Simulation summary

a shorted capacitor of polar (Pca21) HfO2 (001) between Si-ended MoSi2(001) electrodes, 8 cation planes thick, tetragonal MoSi2 strained to fit the film, abrupt single-domain model, polarization counted from cubic fluorite; PBEsol with a finer k-mesh on r2SCAN+rVV10 geometries (remark: the same calculation in r2SCAN+rVV10 missed its lab check; includes any change in the interface's bonding); change in the electron barrier on polarization switching (pointing away from the electrode minus toward it): -0.63 eV
slab of Pca2_1 HfO2(111) in contact on both sides with the (111) surface of short-circuited platinum electrodes, sharp-interface monodomain model, 6 cation planes, fcc Pt strained to the film's in-plane cell, cubic fluorite reference for P; LDA on r2SCAN+rVV10 geometries (remark: the same calculation in r2SCAN+rVV10 missed its lab check; an electrode reconstructed; includes any change in the interface's bonding); change in the electron barrier on polarization switching (pointing away from the electrode minus toward it): -0.10 eV
wurtzite-type Al0.67Sc0.33N(0001) capacitor with N-terminated TiN(111) electrodes at zero bias, 8-cation-layer film, minority cations ordered in zigzag chains, NaCl-type TiN electrodes strained to the film's lattice, monodomain, sharp interfaces; r2SCAN+rVV10 (remark: this method missed its lab check; the electrode is strained by up to 5.6%; includes any change in the interface's bonding); change in the electron barrier on polarization switching (pointing away from the electrode minus toward it): -0.02 eV; change in the electron barrier on polarization switching (pointing away from the electrode minus toward it, scaled to a thick film): -0.02 eV; effective screening length: -0.001 Å
a shorted capacitor of wurtzite Al0.67Sc0.33N (0001) between Pt(111) electrodes, 8 cation planes thick, ordered alloy with zigzag chains of the rarer cation, fcc Pt strained to fit the film, abrupt single-domain model, with 1/3 N removed for each outermost cation at its top interface, at the top electrode; LDA on r2SCAN+rVV10 geometries (remark: the same calculation in r2SCAN+rVV10 missed its lab check; a band edge may be pinned at the Fermi level; includes any change in the interface's bonding); change in the electron barrier on polarization switching (pointing away from the electrode minus toward it): 1.24 eV
Ta(111)/wz-Al0.67Sc0.33N(0001)/Ta(111) heterostructure under short-circuit conditions, 8 cation planes thick, ordered alloy with zigzag chains of the rarer cation, bcc Ta strained to fit the film, single domain; LDA on r2SCAN+rVV10 geometries (remark: the same calculation in r2SCAN+rVV10 missed its lab check; the electrode is strained by up to 5.3%; an electrode reconstructed; an interface reacted; includes any change in the interface's bonding); change in the electron barrier on polarization switching (pointing away from the electrode minus toward it): 0.45 eV
a shorted capacitor of polar (Pca21) Hf0.5Zr0.5O2 (001) between Mo(110) electrodes, 8 cation planes thick, ordered alloy, bcc Mo strained to fit the film, abrupt single-domain model, polarization counted from cubic fluorite, with Y in place of all the outermost cations and 1/2 O removed for each outermost cation at its top interface, at the top electrode; PBEsol on r2SCAN+rVV10 geometries (remark: the same calculation in r2SCAN+rVV10 missed its lab check; includes any change in the interface's bonding); change in the electron barrier on polarization switching (pointing away from the electrode minus toward it): 1.98 eV
a shorted capacitor of tetragonal (P4mm) BaTiO3 (001) between SrO-ended SrRuO3(001) electrodes, 17 cation planes thick, ending in TiO2, at -0.6% biaxial strain, cubic perovskite SrRuO3 strained to fit the film, abrupt single-domain model; LDA on r2SCAN+rVV10 geometries (remark: the same calculation in r2SCAN+rVV10 missed its lab check; sensitive to spin; a band edge may be pinned at the Fermi level; includes any change in the interface's bonding); change in the electron barrier on polarization switching (pointing away from the electrode minus toward it): 0.80 eV
shorted MIM structure with iridium-terminated IrAl(001) plates and a (001)-oriented P4mm BaTiO3 insulator, abrupt interfaces, CsCl-type IrAl strained to match a single-domain, TiO2-terminated film of 17 cation planes; PBEsol with a finer k-mesh on r2SCAN+rVV10 geometries (remark: the same calculation in r2SCAN+rVV10 missed its lab check; the electrode is strained by up to 6.2%; carriers spilled into the film in r2SCAN+rVV10, so barriers and fields reflect a pinned band edge, not the interface; includes any change in the interface's bonding); change in the electron barrier on polarization switching (pointing away from the electrode minus toward it): 0.45 eV
shorted MIM capacitor with a wurtzite AlN(0001) layer and LaNiO3(001) electrodes (NiO2 termination), 8 cation planes thick, cubic perovskite LaNiO3 strained to fit the film, single domain; LDA on r2SCAN+rVV10 geometries (remark: the same calculation in r2SCAN+rVV10 missed its lab check; an electrode reconstructed; an interface reacted; sensitive to spin; includes any change in the interface's bonding); change in the electron barrier on polarization switching (pointing away from the electrode minus toward it): -0.16 eV
a shorted capacitor of polar (Pca21) Hf0.5Zr0.5O2 (001) between W(110) electrodes, 8 cation planes thick, ordered alloy, bcc W strained to fit the film, abrupt single-domain model, polarization counted from cubic fluorite, with 1/6 O added for each outermost cation at its top interface, at the top electrode; PBEsol on r2SCAN+rVV10 geometries (remark: the same calculation in r2SCAN+rVV10 missed its lab check; includes any change in the interface's bonding); change in the electron barrier on polarization switching (pointing away from the electrode minus toward it): -0.25 eV
short-circuited SrRuO3/PbTiO3/SrRuO3 (001) capacitor with a tetragonal P4mm film and RuO2-terminated electrodes, 17 cation planes thick, ending in PbO, cubic perovskite SrRuO3 strained to fit the film, abrupt single-domain model, with Ba in place of all the outermost cations at its top interface, at the top electrode; RPBE on r2SCAN+rVV10 geometries (remark: the same calculation in r2SCAN+rVV10 missed its lab check; carriers spilled into the film in r2SCAN+rVV10, so barriers and fields reflect a pinned band edge, not the interface; sensitive to spin; a band edge is near the Fermi level in r2SCAN+rVV10, so carriers may spill into the film; includes any change in the interface's bonding); change in the electron barrier on polarization switching (pointing away from the electrode minus toward it): 1.61 eV
short-circuited Co/wz-AlN/Co heterostructure with all layers (0001)-oriented, 8 cation planes thick, hcp Co strained to fit the film, abrupt single-domain model; PBEsol on r2SCAN+rVV10 geometries (remark: the same calculation in r2SCAN+rVV10 missed its lab check; an electrode reconstructed; includes any change in the interface's bonding); change in the electron barrier on polarization switching (pointing away from the electrode minus toward it): -0.09 eV
short-circuited SrRuO3/PbZr0.5Ti0.5O3/SrRuO3 (001) capacitor with a tetragonal P4mm film and SrO-terminated electrodes, 17 cation planes thick, ending in (Zr,Ti)O2, ordered alloy, cubic perovskite SrRuO3 strained to fit the film, abrupt single-domain model; spin-polarized r2SCAN+rVV10 on geometries relaxed without spin (remark: the same calculation in r2SCAN+rVV10 missed its lab check; sensitive to spin; a band edge is near the Fermi level in r2SCAN+rVV10, so carriers may spill into the film; includes any change in the interface's bonding); change in the electron barrier on polarization switching (pointing away from the electrode minus toward it): 2.40 eV
a shorted capacitor of tetragonal (P4mm) KNbO3 (001) between Al(001) electrodes, 17 cation planes thick, ending in KO, fcc Al strained to fit the film, abrupt single-domain model; RPBE on r2SCAN+rVV10 geometries (remark: the same calculation in r2SCAN+rVV10 missed its lab check; an electrode reconstructed; sensitive to the k-mesh; carriers spilled into the film in r2SCAN+rVV10, so barriers and fields reflect a pinned band edge, not the interface; includes any change in the interface's bonding); change in the electron barrier on polarization switching (pointing away from the electrode minus toward it): 0.25 eV
Ni(110)/wz-AlN(0001)/Ni(110) heterostructure under short-circuit conditions, film thickness 8 cation planes, face-centered cubic nickel strained in-plane to match the film, atomically sharp interfaces, single-domain state; r2SCAN+rVV10 (remark: this method missed its lab check; includes any change in the interface's bonding); change in the electron barrier on polarization switching (pointing away from the electrode minus toward it): 0.68 eV; change in the electron barrier on polarization switching (pointing away from the electrode minus toward it, scaled to a thick film): 0.70 eV; effective screening length: 0.023 Å
short-circuited Pt/PbTiO3/Pt heterostructure (tetragonal P4mm film, all layers (001)-oriented), 17 cation planes thick, ending in TiO2, fcc Pt strained to fit the film, abrupt single-domain model, with Nb in place of all the outermost cations at its top interface, at the bottom electrode; PBEsol with a finer k-mesh on r2SCAN+rVV10 geometries (remark: the same calculation in r2SCAN+rVV10 missed its lab check; a band edge may be pinned at the Fermi level; includes any change in the interface's bonding); change in the electron barrier on polarization switching (pointing away from the electrode minus toward it): 0.38 eV
ferroelectric orthorhombic (Pca2_1) HfO2(001) sandwiched between short-circuited Si-terminated CoSi2(001) electrodes, single-domain film of 8 cation layers, abrupt interfaces, fluorite CoSi2 coherently strained to the film, cubic fluorite as the polarization reference; PBEsol with a finer k-mesh on r2SCAN+rVV10 geometries (remark: the same calculation in r2SCAN+rVV10 missed its lab check; the electrode is strained by up to 5.6%; includes any change in the interface's bonding); change in the electron barrier on polarization switching (pointing away from the electrode minus toward it): 0.07 eV
wurtzite-type Al0.75Sc0.25N(0001) capacitor with Ta-terminated TaC(111) electrodes at zero bias, 8-cation-layer film, minority cations ordered in zigzag chains, NaCl-type TaC electrodes strained to the film's lattice, monodomain, sharp interfaces; r2SCAN+rVV10 (remark: this method missed its lab check; includes any change in the interface's bonding); change in the electron barrier on polarization switching (pointing away from the electrode minus toward it): 0.92 eV; change in the electron barrier on polarization switching (pointing away from the electrode minus toward it, scaled to a thick film): 0.97 eV; effective screening length: 0.037 Å
a shorted capacitor of polar (Pca21) Hf0.5Zr0.5O2 (111) between Ru(0001) electrodes, 6 cation planes thick, ordered alloy, hcp Ru strained to fit the film, abrupt single-domain model, polarization counted from cubic fluorite, with W in place of all the outermost cations and 1 O added for each outermost cation at its top interface, at the bottom electrode; PBEsol on r2SCAN+rVV10 geometries (remark: the same calculation in r2SCAN+rVV10 missed its lab check; includes any change in the interface's bonding); change in the electron barrier on polarization switching (pointing away from the electrode minus toward it): -0.20 eV